First-principles data

Compound & Symmetry & Theory & Remark & Formation energy [eV atom⁻¹] & experimental value \\
\hline
V2MnBr6 & C2/m & HSE06 & not the ground state; doubtful: it includes the strain energy of another functional's geometry & -1.52 & - \\
Nb4CoIr3Pb4 & P-43m & HSE06 & - & -0.22 & - \\
La$_2$PbO$_5$ & Pbam, No. 55 & MACE-MPA-0 (machine-learned potential) & - & -2.65 & - \\
Sc$_7$Sn$_2$Te$_2$ & Imm2, No. 44 & r2SCAN & - & -0.82 & - \\
K3LaBr6 & R-3 & HSE06 & - & -2.08 & - \\
MgLaZnIn$_2$ & I$\bar{4}$m2, No. 119 & MS0 & doubtful: it includes the strain energy of another functional's geometry & -0.43 & - \\
TaNiGe & Pnma, No. 62 & N12 & doubtful: it includes the strain energy of another functional's geometry & -0.60 & - \\
SrPd2In & P63/mmc & PBEsol & - & -0.62 & - \\
Tl$_2$ZrBr$_6$ & R$\bar{3}$, No. 148 & r2SCAN+rVV10 & - & -1.57 & - \\
ordered Rb$_{0.8}$K$_{0.2}$F & I4/m, No. 87 & HSE06 & - & -2.74 & - \\
NbV$_4$Fe$_5$ & P4/mmm, No. 123 & OFR2 & doubtful: it includes the strain energy of another functional's geometry & -0.13 & - \\
PtNiSb$_4$ & P2/m, No. 10 & r2SCAN+rVV10 & - & -0.35 & - \\
Os$_2$B$_3$ & P6$_3$/mmc, No. 194 & PBEsol & - & -0.27 & - \\
CaRuSn & P4/nmm, No. 129 & r2SCAN+rVV10 & doubtful: it includes the strain energy of another functional's geometry & -0.44 & - \\
InSb$_3$S$_6$ & P2$_1$/m, No. 11 & LDA & doubtful: it includes the strain energy of another functional's geometry & -0.31 & - \\
In$_2$Te & C2/m, No. 12 & LDA & doubtful: it includes the strain energy of another functional's geometry & -0.12 & In2Te (orthorhombic, Pnnm): formation enthalpy -79.9 kJ/mol, or -0.276 eV/atom (298 K) \\
Ag$_3$Cu & P4/nmm, No. 129 & r2SCAN+D3(BJ)-ATM & - & 0.05 & - \\
ZrPtGe & Pnma, No. 62 & r2SCAN+SOC & - & -1.05 & - \\
Ni$_4$ZnAl & C2/m, No. 12 & r2SCAN & - & -0.26 & - \\
HfSb & P2$_1$3, No. 198 & PET-OMat-S (machine-learned potential) & - & -0.52 & - \\
Ta$_4$Mo$_3$ & R3m, No. 160 & r2SCAN & - & -0.11 & - \\
Ga$_4$AlIn$_3$As$_6$Sb$_2$ & Cm, No. 8 & N12 & doubtful: it includes the strain energy of another functional's geometry & -0.18 & - \\
La$_3$Ni$_2$Si$_3$ & Cmcm, No. 63 & PBEsol & - & -0.73 & - \\
MgCd$_2$ZnO$_4$ & C2/m, No. 12 & r2SCAN+rVV10 & doubtful: it includes the strain energy of another functional's geometry & -1.76 & - \\
Y2SbTe & R-3m & PBEsol & - & -1.33 & - \\
Sr$_3$Zn$_6$Al$_3$SiGe$_2$ & C2, No. 5 & r2SCAN & - & -0.39 & - \\
AuCoS2 & R-3m & r2SCAN & doubtful: it includes the strain energy of another functional's geometry & -0.45 & - \\
TiTe & Pnma, No. 62 & PET-MAD-S 1.6 (machine-learned potential) & - & -0.76 & - \\
CaCu$_2$Al & R3m, No. 160 & MS-PBEl & doubtful: it includes the strain energy of another functional's geometry & -0.17 & - \\
Ta2Ti3WMo10 & Pmmm & PBEsol & - & -0.13 & - \\
Pd$_4$Au$_7$ & P$\bar{1}$, No. 2 & OFR2 & doubtful: it includes the strain energy of another functional's geometry & -0.09 & - \\
NbVO$_5$ & Pnma, No. 62 & r2SCAN+D3(BJ) & - & -2.69 & - \\